DFT results

* α-Al2O3 [R-3c], Se on O's site, net spin 1 μB at charge +3 and 0 μB at charge +2, in a metastable form at charge +3 and +2: DD-r²SCAN (remark: one charge is never the lowest (negative U); one vibration describes it poorly; such barriers missed their lab check, and real ones can be far lower) E_b (Marcus), electron capture, q = +3 1.97 eV
* hexagonal GaN, iridium interstitial, overall spin moment 0 μB when the defect charge is +1, 1 μB when it is 0: DD-r²SCAN (remark: a lower electronic state was found; other motions may carry the capture; such barriers missed their lab check, and real ones can be far lower) E_b (Marcus), electron capture, q = +1 0.01 eV
* diamond cubic Si, antimony substitutional adjacent to the nitrogen interstitial, overall spin moment 0 μB when the defect charge is +2, 1 μB when it is +1: DD-r²SCAN (remark: other motions may carry the capture; such barriers missed their lab check, and real ones can be far lower) E_b (Marcus), electron capture, q = +2 1.56 eV
* monoclinic HfO2 [P21/c], N on O's site, on the O site with 3 Hf neighbours at a mean 2.08 Å, net spin 1 μB at charge +4 and 0 μB at charge +3, in a metastable form at charge +3: HISS (remark: it has rearranged away from the named sites; one charge is never the lowest (negative U); other motions may carry the capture; such barriers missed their lab check, and real ones can be far lower) E_b (Marcus), electron capture, q = +4 0.77 eV
* beta-Ga2O3, oxygen monovacancy adjacent to the hydrogen interstitial, 4-fold Ga-coordinated O site, mean distance 2.01 Å, total magnetic moment 0 μB for q = +3 and 1 μB for q = +2, metastable configuration for q = +2: DD-r²SCAN (remark: one charge is never the lowest (negative U); the pair isn't bound at some charges; the host also self-traps holes; from an extrapolated curve; such barriers missed their lab check, and real ones can be far lower) Marcus barrier for hole capture in charge state +2 2.28 eV
* 4H-CSi [P6_3mc], hydrogen interstitial adjacent to the nitrogen interstitial, overall spin moment 1 μB when the defect charge is +1, 0 μB when it is 0: DD-r²SCAN (remark: such barriers missed their lab check, and real ones can be far lower) E_b (Marcus), electron capture, q = +1 2.48 eV, E_b,p (classical, CC diagram, q = 0 before capture) 0.04 eV, Marcus barrier for hole capture in charge state 0 0.03 eV
* beta-N4Si3 [P6_3/m], antimony replacing nitrogen, N site, CN = 3 (Si), d_avg = 1.74 Å, M = 0 μB (q = 0), 1 μB (q = -1): HISS (remark: it has rearranged away from the named sites; one charge is never the lowest (negative U); the carrier changes its orbital on the way; such barriers missed their lab check, and real ones can be far lower) E_b (Marcus), electron capture, q = 0 0.03 eV
* α-quartz O2Si [P3_221], iridium interstitial, net magnetization 0 μB (q = -1), 1 μB (q = -2), metastable geometry for q = -2: HSE06 (remark: one vibration describes it poorly; from an extrapolated curve; such barriers missed their lab check, and real ones can be far lower) E_b (Marcus), electron capture, q = -1 0.53 eV
* diamond-cubic Ge, antimony substitutional adjacent to a single vacancy, overall spin moment 1 μB when the defect charge is -2, 0 μB when it is -3: HISS (remark: other motions may carry the capture; the carrier moves to other atoms on the way, and a lower barrier may exist; such barriers missed their lab check, and real ones can be far lower) Marcus barrier for hole capture in charge state -3 0.97 eV
* wurtzite ZnO [P63mc], N on O's site, net spin 2 μB at charge +1 and 1 μB at charge 0: DD-r²SCAN (remark: one charge is never the lowest (negative U); such barriers missed their lab check, and real ones can be far lower) E_b (Marcus), electron capture, q = +1 0.82 eV, Marcus barrier for hole capture in charge state 0 0.00 eV
* bixbyite In2O3, indium monovacancy, 6-fold O-coordinated In site, mean distance 2.18 Å, total magnetic moment 1 μB for q = -2 and 0 μB for q = -3, metastable configuration for q = -2: HISS (remark: one charge is never the lowest (negative U); the host also self-traps holes; such barriers missed their lab check, and real ones can be far lower) Marcus barrier for hole capture in charge state -3 0.19 eV